| formula | space group | system | theory | remark | result |
|---|---|---|---|---|---|
| gas-phase reaction SiCl(CH3)3 → SiCl(CH3)2 + CH3 | - | - | CCSD(T)//PBE0-D3(BJ) | not checked against measurements | reaction enthalpy at 298 K 387.4 kJ mol⁻¹ |
| the reaction N2* → 2 N* on Ni/Si-terminated NiSi(111) | - | - | harmonic transition-state theory on r2SCAN+rVV10//rev-vdW-DF2 | the same calculation in rev-vdW-DF2 missed its lab check on barriers | log10 k_fwd (s⁻¹) at 200 °C 1.8; log10 k_fwd (s⁻¹) at 300 °C 3.9; log10 k_fwd (s⁻¹) at 400 °C 5.3; common logarithm of the rate constant of the back reaction in s⁻¹ per site, at 300 °C and unit coverages -7.4; log10 of the reactive uptake coefficient per gas-surface collision at T = 300 °C -9.7 |
| isolated neutral Ca–Cd atom pair | - | collision: head-on, energy: CM frame, electronic state: lowest found | scalar-relativistic Hartree-Fock | not checked against measurements | turning-point distance for a collision energy of 1000 eV 0.598 Å; turning-point distance for a collision energy of 3000 eV 0.4063 Å |
| 3C-SiC | F-43m | interstitial Ta | hybrid DFT (HSE06) | a lower state may be missing; this method missed its lab check | most positive stable charge 5 e; lowest value of q among the stable charge states 0.00 e |
| ZrB2 | P6/mmm | cleavage on the (0001) plane, AlB2-type structure, cut between atomic planes 1.78 Å apart, with Zr outermost on one side and B on the other | DFT (r2SCAN) | r2SCAN probably overstates the clean faces' magnetism | cleavage stress σ at an opening of 0.15 Å (unrelaxed) 22.8 GPa; cleavage stress σ at an opening of 0.3 Å (unrelaxed) 36.8 GPa; cleavage stress σ at an opening of 0.45 Å (unrelaxed) 44.5 GPa; cleavage stress σ at an opening of 0.6 Å (unrelaxed) 47.8 GPa; cleavage stress σ at an opening of 0.69 Å (unrelaxed) 48.3 GPa; cleavage stress σ at an opening of 0.8 Å (unrelaxed) 47.7 GPa |
| C54-TiSi₂ grain boundary (asymmetric, (1 2 0)/(-1 5 0), 60° misorientation) | - | a < b < c setting | DFT-PBEsol | not checked against measurements | specific grain boundary energy 0.95 J/m^2 |
| SiH2Cl adsorbed on Co/Si-terminated CoSi(100) precovered with 20.5 Co per nm² | - | 1.17 nm² cell | rev-vdW-DF2 | an adsorbed state may be short-lived | shortest adsorbate-to-substrate Si–Co bond distance 2.25 Å; shortest adsorbate-to-substrate H–Co bond distance 1.57 Å; Si-H bond length of the adsorbed species 1.76 Å; Si-Cl bond length of the adsorbed species 2.09 Å |
| SnCu₂Te₃ | Imm2, no. 44 | r²SCAN geometry, a < c < b setting | PBEsol + Boltzmann transport with a constant relaxation time | the same calculation in r2SCAN missed its lab check on Hall coefficients for a constant mean free path; without dispersion, so weakly bound layers or chains may lie too far apart; it has a gap, or nearly one, in some functional, so may be no metal; a component's sign depends on the scattering that is assumed; so anisotropic that a polycrystal's value can lie far from the mean | ordinary RH (B ∥ a, B → 0, 295 K) -94.1 ×10⁻¹⁰ m³/C; ordinary Hall coefficient for B ∥ b and ωcτ ≪ 1 at 295 K (RH < 0 for electrons) -59.1 ×10⁻¹⁰ m³/C; low-field ordinary RH (295 K, H ∥ c) -130 ×10⁻¹⁰ m³/C; directionally averaged low-field Hall coefficient R0 at T = 295 K -94.5 ×10⁻¹⁰ m³/C |
| gaseous SiHClI | - | name: chloroiodosilyl radical | CCSD(T)//ωB97X-D3(BJ) | - | adiabatic IE 7.53 eV |
| Pca2_1 Hf₀.₅Zr₀.₅O₂:Si with 3.12% Si on the cation sublattice and 1.56% uncompensated O vacancies on the O sublattice | - | fully relaxed Zr₁₆Hf₁₅SiO₆₃ supercell, one special quasi-random structure | r2SCAN+rVV10 | not checked against measurements | unit-cell parameter a 5.257 Å; cell length b 5.029 Å; c-axis length 5.070 Å |
| hydrogen-terminated silicon (111) surface (one H per topmost atom) after replacing 7.8 hydrogen atoms per square nanometer with bromine | - | recoil ejection of Br from the surface, single trajectory, topmost Br bonded to 1 surface Si atom and given 4.803 eV of kinetic energy along the outward normal, 1.15 nm² supercell, T = 0 K | r2SCAN molecular dynamics | - | peak retarding force on the recoiling bromine atom 2.36 eV/Å; displacement of Br along the outward surface normal at the maximum restoring force 0.62 Å; polar emission angle as the Br comes clear of the surface 0 deg; kinetic energy of Br parallel to the surface at the moment of escape 0.00 eV; kinetic energy in the slab upon escape of the bromine atom 0.48 eV; greatest atomic displacement in the substrate at the instant the recoiling Br escapes 0.58 Å |
| strontium-doped HfO₂ in the polar Pca2_1 phase, Sr on 3.12% of cation sites with compensating V_O on 1.56% of O sites | - | (001) thin film under 0% biaxial strain, one quasirandom Hf₃₁SrO₆₃ supercell | DFT (LDA) | not checked against measurements | unit-cell parameter a 5.193 Å; cell length b 4.982 Å; c-axis length 5.020 Å |
| 0.25 ML O(fcc)/Ir(111)-(2×2) | - | O atom (bonded to H and C; donating an H bond to O) of intact adsorbed acetic acid, adsorbed at a surface density of 0.98 × 10¹⁴ per cm² | r2SCAN ΔSCF on r2SCAN+rVV10 geometries | at best metastable, as a reacted form is lower | O 1s core-level binding energy relative to EF (calibrated against one experimental peak) 533.17 eV |
| B-ditantalum pentoxide | - | Li incorporated on the Ta sublattice (LiTa) | hybrid DFT (HSE06) | this charge state isn't settled | closest lithium–oxygen distance, charge state -1 1.93 Å; displacement of Li from the lattice site in charge state -1 0.39 Å; closest lithium–oxygen distance, charge state -4 1.91 Å; displacement of Li from the lattice site in charge state -4 0.07 Å |
| AlN(10-10), with one OH on each top Al and one H on each top N | - | surface O atom (bonded to H and Al, and to Hf of the adsorbate; donating an H bond to O; level with the adsorbate-free surface's top heavy atom) beside the adsorbed product of the step O-H* + Hf(NMe2)4 → O-Hf(NMe2)3* + HNMe2, coverage 1.08 per nm² | HSE06 ΔSCF on r2SCAN+rVV10 geometries | its lab check passed, but had no case like this; the surface is metastable, as it has a lower form; the product may have lower forms | BE(O 1s) relative to E_vac of the surface prior to adsorption (single-line experimental calibration) 536.63 eV |
| gas-phase addition pathway from VOCl₃ + HCl to V(OH)Cl₄ | - | - | transition-state theory with Eckart tunneling on r2SCAN-D4//ωB97X-D3(BJ) | not checked against measurements; may be far slower at low pressure | log10 of the high-pressure-limit rate constant (cm³ molecule⁻¹ s⁻¹) at 100 °C -25.3; log10 of the high-pressure-limit rate constant (cm³ molecule⁻¹ s⁻¹) at 200 °C -22.7; log10 of the high-pressure-limit rate constant (cm³ molecule⁻¹ s⁻¹) at 300 °C -21.1; log10 of the high-pressure-limit rate constant (cm³ molecule⁻¹ s⁻¹) at 400 °C -19.8 |
| gas-phase formation of MoO₂(HCOO)Cl and HCl from MoO₂Cl₂ and HCOOH by protonolysis | - | - | transition-state theory with Eckart tunneling on PBE0-D3(BJ)//ωB97X-D3(BJ) | the same calculation in ωB97M-V missed its lab check on rates | log10 of the high-pressure-limit rate constant (cm³ molecule⁻¹ s⁻¹) at 100 °C -18.5; log10 of the high-pressure-limit rate constant (cm³ molecule⁻¹ s⁻¹) at 200 °C -17.7; log10 of the high-pressure-limit rate constant (cm³ molecule⁻¹ s⁻¹) at 300 °C -17.1; log10 of the high-pressure-limit rate constant (cm³ molecule⁻¹ s⁻¹) at 400 °C -16.7 |
| polar o-phase (Pca21) HfO₂ (010) film with 6 layers of metal ions and vacuum on both sides | - | polar axis [001], H₂O-covered surfaces (1 H₂O/26 Å² each) | one-shot HSE06 on r2SCAN+rVV10 orbitals and geometries | not checked against measurements | E_form from bulk monoclinic P21/c and free molecular H₂O at 0 K 296.5 meV per cation; E_rel of the parent crystal (reference: bulk monoclinic P21/c) 71.9 meV per cation |
| gaseous Mo(CO)(PF3) | - | name: carbonyl(trifluorophosphine)molybdenum | r2SCAN-D4//ωB97X-D3(BJ) | not checked against measurements; a ground state's spin is unsure | VIE 7.65 eV; adiabatic IE 7.15 eV; electron affinity (vertical) 1.20 eV; adiabatic electron affinity Eea 1.61 eV |
| rock salt Al0.75Sc0.25N with Zr on 6.25% of the cation sites and compensating vacancies on 2.08% of the cation sites | - | stress-free, one quasi-random Al32Sc12Zr3N48 cell | r2SCAN+rVV10 | - | effective coordination number of Al 5.8; mean bond length of aluminum atoms 2.063 Å; effective coordination number of Sc 5.9; mean bond length of scandium atoms 2.165 Å; effective coordination number of Zr 5.9; mean bond length of zirconium atoms 2.159 Å |
| lanthanum-doped Hf₀.₇₅Zr₀.₂₅O₂ in the polar Pca2_1 phase, La on 6.25% of cation sites with compensating V_O on 1.56% of O sites | - | σ = 0, Hf₂₃Zr₇La₂O₆₃ SQS (one configuration), monodomain, direction 1 = longest axis, direction 3 = +P defined from the fluorite structure | DFT (LDA) | not checked against measurements | elastic constant C11 386 GPa; elastic constant C22 376 GPa; elastic constant C33 370 GPa; elastic constant C23 132 GPa; elastic constant C13 128 GPa; elastic constant C12 157 GPa |
| reaction SiH3CH3* → SiH2CH3* + H* on Si-terminated ZrSi2(021) (axes c < a < b) | - | - | harmonic transition-state theory on rev-vdW-DF2 | this method missed its lab check on barriers; DFT didn't follow the whole path | log10 k_fwd (s⁻¹) at 200 °C 10.1; log10 k_fwd (s⁻¹) at 300 °C 10.5; log10 k_fwd (s⁻¹) at 400 °C 10.8; common logarithm of the rate constant of the back reaction in s⁻¹ per site, at 300 °C and unit coverages -0.3; log10 of the reactive uptake coefficient per gas-surface collision at T = 300 °C -1.3 |
| the gas-phase dissociative ionization e⁻ + MoOClBr → MoOBr + Cl⁺ + 2 e⁻ | - | - | B2GP-PLYP-D3(BJ)//ωB97X-D3(BJ) | not checked against measurements | thermochemical threshold at 0 K 17.35 eV |
| Mo(110), with half a layer of O in threefold hollows (2×1) | - | reaction aniline → C6H6N* + H* (by C-H scission, with the H going to the surface's O), 1.12 nm² cell, gas at 10 Pa | transition-state theory on rev-vdW-DF2//r2SCAN+rVV10 | this method missed its lab check on sticking probabilities; with estimated vibrations | log k (base 10, k in s⁻¹) for the surface reaction from the adsorbed state at 250 °C 3.5 |